Calculated properties

GGA-PBEsol predicts that BaCaF4 [R-3m] (+1.5% biaxial strain parallel to (11-20), zero out-of-plane strain) has an energy relative to the unstrained structure of 3.379 meV per atom and an avg. in-plane stress (+ = tension) of 2.187 GPa.
rev-vdW-DF2 predicts that Ge2SeS [Pmc21] (-1.2% equibiaxial strain in (001)) has an energy relative to the unstrained structure of 2.178 meV per atom and an avg. in-plane stress (+ = tension) of -1.302 GPa.
EAM (force field) predicts that AgAl [R-3m] (-3% uniaxial strain along [1-100]) has an energy relative to the unstrained structure of 5.210 meV per atom and a uniaxial tensile stress (negative in compression) of -3.387 GPa.
HSE gives chalcopyrite MgSiN2 [I-42d] (+1.6% [001] uniaxial strain, lateral dimensions fixed) (remark: doubtful: it includes the strain energy of another functional's geometry) an energy relative to the unstrained structure of 6.953 meV per atom.